DFT results

r2SCAN on r2SCAN+rVV10 geometries predicts that a surface Mo atom (bonded to 10 Mo, and to O and C of the adsorbate; level with the adsorbate-free surface's top heavy atom; one of 2 alike) beside intact adsorbed Co(CO)3(NO) on bare Mo(110) (coverage 0.89 per nm²) has a Bader effective charge of molybdenum in the ground state of 0.29 e and a q_Bader(Mo) with the core hole (hole charge included) of -0.15 e.